At the DFT (PBEsol) level, Pb<sub>Si</sub> (site 5 of 5) in ordered Si<sub>0.5</sub>Ge<sub>0.1</sub>Sn<sub>0.4</sub> in C2, monoclinic (on 1 of 15 sublattice sites) shows an energy of substitution of 0.5 eV. According to MACE-MPA-0 (machine-learned potential), P substituting for N in SrLaRh2N2 in P-4m2 (1 in 8) has an energy of substitution of 0.0 eV. At the r2SCAN+D3(BJ) level, Cl<sub>O</sub> (site 1 of 2) in ScGe<sub>2</sub>TaO<sub>8</sub> in I-4m2, tetragonal (on 1 of 32 sublattice sites) shows an energy of substitution of 4.4 eV. At the r2SCAN+SOC level, Al<sub>Ir</sub> in A15 Nb<sub>3</sub>Ir (on 1 of 8 sublattice sites) (remark: doubtful: it includes the strain energy of another functional's geometry) shows an energy of substitution of 1.0 eV.